At the r2SCAN+U level, monoclinic TlLa2NiO6 [P2_1/c] shows a mean combined spin moment of each Ni atom and the polarization it induces of 1 μ_B.

According to r2SCAN+rVV10, RbSe2Br6 [C2/c] has a ΔHf of -0.47 eV/atom.

According to r2SCAN meta-GGA, cubic Mg4Rh7Sb6 [Im-3m] has an unscreened Drude plasma energy of 2.47 eV, a lowest bulk plasmon energy of 18.09 eV, a solar absorptivity of the opaque material of 46 %, a light transmittance τv of a 10 nm layer of 20 % and an average interband ε₂ between 800 and 2500 nm of 26.

At the r2SCAN meta-GGA level, TiCuGaAl [Pmmm] shows a magnitude of CQ(Cu) of 17.3 MHz, a highest nuclear quadrupole resonance frequency of copper of 8.78 MHz, an electric field gradient Vzz at Ga of 7.32 ×10²¹ V/m², a η of the EFG at Ga of 0.03, a magnitude of CQ(Ga) of 30.3 MHz and a highest nuclear quadrupole resonance frequency of gallium of 15.1 MHz.

According to r2SCAN meta-GGA, orthorhombic Y4AgInO [Cmcm] has an Im ε_inter at ħω = 0.5 eV of 17, an Im ε_inter at ħω = 0.75 eV of 37, an Im ε_inter at ħω = 1 eV of 35, an Im ε_inter at ħω = 1.25 eV of 32, an Im ε_inter at ħω = 1.5 eV of 26 and an Im ε_inter at ħω = 2 eV of 17.

According to r2SCAN meta-GGA, KY(SeO4)2 [C2/m] has an electron density-of-states effective mass of 0.65 m0, an effective conduction band density of states (300 K) of 1.3e+19 cm⁻³, an energy difference between the first and second conduction bands of 1.14 eV, a hole effective mass mp* of 5.4 m0, a mh* (DOS) of 9.1 m0 and a VB effective density of states at 300 K of 6.8e+20 cm⁻³.

At the r2SCAN meta-GGA level, tetragonal Sc3RuRh2 [P4/mmm] shows a ΔHf of -0.94 eV/atom.

According to r2SCAN+U+rVV10, Cs4Mn3InCl12 [Im-3m] has a per-atom electron population of the occupied Cs(5p) states of 6.0, a VBM-referenced center of mass of the occupied Cs 5p partial DOS of -8.46 eV, a per-atom electron population of the occupied Mn(3d) states of 5.2, a VBM-referenced center of mass of the occupied Mn 3d partial DOS of -4.66 eV, a per-atom electron population of the occupied In(5s) states of 1.3 and a VBM-referenced center of mass of the occupied In 5s partial DOS of -4.27 eV.

At the HSE06 hybrid DFT level, monoclinic CeClF3 [C2/m] shows a calculated band-gap energy of 2.44 eV.

At the r2SCAN+U level, triclinic Fe2CrTi3(PO4)6 [P1] shows an elastic modulus c45 of -4.3 GPa, an elastic modulus c46 of -2.4 GPa and an elastic modulus c56 of -2.8 GPa.

According to r2SCAN+rVV10, monoclinic Rb3KPd2As2 [Pm] has a magnetisation μ0M of 0.052 T and a DOS spin polarization at EF of -42 %.

According to r2SCAN meta-GGA, cubic NiInSn [F-43m] has a Ni 3d contribution to N(EF) in states per eV per Ni atom of 0.29, an In 5s contribution to N(EF) in states per eV per In atom of 0.041, an In 5p contribution to N(EF) in states per eV per In atom of 0.22, a Sn 5s contribution to N(EF) in states per eV per Sn atom of 0.050 and a Sn 5p contribution to N(EF) in states per eV per Sn atom of 0.34.

According to r2SCAN+U, NiAsO4·H2O [C2/c] has a ⟨q_Bader⟩(Ni) of 1.56 e, a ⟨q_Bader⟩(H) of 0.65 e, a ⟨q_Bader⟩(As) of 2.84 e and a ⟨q_Bader⟩(O) of -1.14 e.

According to r2SCAN meta-GGA, SrPtAuIn [R3m] has an electric field gradient Vzz at Sr of -5.64 ×10²¹ V/m², a η of the EFG at Sr of 0.00, a magnitude of CQ(Sr) of 41.6 MHz, a highest nuclear quadrupole resonance frequency of strontium of 6.93 MHz, an electric field gradient Vzz at In of 21.5 ×10²¹ V/m² and a η of the EFG at In of 0.00.

According to r2SCAN meta-GGA, orthorhombic Ca2ScInO5 [Cmc2_1] has a calculated band-gap energy of 3.40 eV.

According to r2SCAN meta-GGA, monoclinic barium titanium oxide [C2/c] has a dNN(Ti–O) of 1.74 Å and a dNN(Ba–O) of 2.57 Å.

At the r2SCAN+U level, trigonal TlCdUCl6 [P-31c] shows a magnetisation μ0M of 0.12 T.

According to r2SCAN+U+rVV10, cubic Rb6VCl8 [Fm-3m] has a ⟨q_Bader⟩(Rb) of 0.86 e, a ⟨q_Bader⟩(V) of 1.46 e and a ⟨q_Bader⟩(Cl) of -0.82 e.

According to r2SCAN+U+rVV10, monoclinic Fe2SbI8 [Cm] has an electric field gradient Vzz at Sb of 2.33 ×10²¹ V/m², a η of the EFG at Sb of 0.82, a magnitude of CQ(Sb) of 30.5 MHz and a highest nuclear quadrupole resonance frequency of antimony of 8.32 MHz.

According to r2SCAN meta-GGA, orthorhombic Ba2PdZn5 [Cmcm] has a Ba 5d contribution to N(EF) in states per eV per Ba atom of 0.68, a Pd 4d contribution to N(EF) in states per eV per Pd atom of 0.12 and a Zn 3d contribution to N(EF) in states per eV per Zn atom of 0.004.

According to r2SCAN+U, rhombohedral CsNiP3O9 [R3] has an energy above the convex hull of 0.0 meV/atom and a ρ of 3.16 g/cc.

At the r2SCAN meta-GGA level, Sr2PtSbO6 [C2/m] shows an elastic modulus c11 of 164 GPa, an elastic modulus c12 of 65.4 GPa, an elastic modulus c13 of 60.7 GPa, an elastic modulus c22 of 232 GPa, an elastic modulus c23 of 122 GPa and an elastic modulus c33 of 265 GPa.

According to r2SCAN meta-GGA, triclinic Au5In2Sb2 [P-1] has an electronic density of states N(EF) with SO coupling of 0.37 per eV per atom.

According to r2SCAN+rVV10, the 193Ir Mössbauer spectrum of Ba2RuIrGe2 [P-4m2] has a δ(Ir) relative to metallic Ir of -0.22 mm/s.

According to r2SCAN meta-GGA, triclinic YZn2Ga3 [P-1] has a resistivity–mean free path product along the worst axis of 30.5 ×10⁻¹⁶ Ω m².

According to r2SCAN meta-GGA, tetragonal BiAlO3 [I4/mcm] has a ⟨q_Bader⟩(Bi) of 1.98 e, a ⟨q_Bader⟩(Al) of 2.60 e and a ⟨q_Bader⟩(O) of -1.53 e.

At the r2SCAN meta-GGA level, LaAg4Sn [F-43m] shows a lightness in the CIE L*a*b* color space of 87, a CIELAB red-green coordinate a* of -1, a CIELAB b* (+ yellow, − blue) of 4 and a colour coordinate C* (CIELAB) of 4.

According to r2SCAN+rVV10, monoclinic BaLaGaSe4 [P2_1/m] has an energy spacing of the two uppermost valence bands of 0.31 eV.

At the r2SCAN+U level, monoclinic Na2CoCl2F2 [C2/m] shows an electron density-of-states effective mass of 16 m0, an effective conduction band density of states (300 K) of 1.7e+21 cm⁻³, a ΔE to next CB (same spin) of 0.63 eV, an absolute energy difference between the majority- and minority-spin conduction band edges of 1.40 eV, a hole effective mass mp* of 11 m0 and a mh* (DOS) of 9.1 m0.

At the r2SCAN meta-GGA level, tetragonal ZrNiPtZn [I-4m2] shows a modulus of rigidity of 42.7 GPa, an elastic modulus of 118 GPa, a Poisson's ratio σ of 0.38, a ρ of 11.2 g/cc, a modulus of hydrostatic compression of 163 GPa and an A^U of 2.8.

According to HSE06 hybrid DFT, triclinic C4H12O14P2Zn [P-1] has a calculated minimum direct band gap of 6.55 eV and a calculated band gap with SOC of 6.24 eV.

At the r2SCAN+rVV10 level, trigonal BaSrPt [P3m1] shows a g(EF) of 0.38 per eV per atom.